- tetragonal SiS2 [I-42d]: r2SCAN+rVV10 density 2.36 g cm⁻³, energy above the convex hull of competing phases 6 meV per atom, energy of cohesion 4.39 eV/atom [measured: SiS2 (Ibam): cohesive energy = 4.21 eV per atom (heats of formation); SiS2 (orthorhombic, Ibam): density = 2.02 g/cm³]
- NaMg2F5 [Cmcm], temperature: 300: Boltzmann equation in r2SCAN directionally averaged lattice contribution to the thermal conductivity at 300 K (DFT, r2SCAN) 2.88 W/(m·K), minimum principal component of κph(300 K) from the BTE at the r²SCAN level 2.70 W/(m·K), max/min LTC anisotropy at 300 K (DFT-r2SCAN + BTE) 1.18, r2SCAN Boltzmann-equation mean phonon linewidth relative to frequency at 300 K 5.65 %, proportion of κL due to wave-like phonon tunnelling at 300 K (Boltzmann equation, r2SCAN) 21.78 %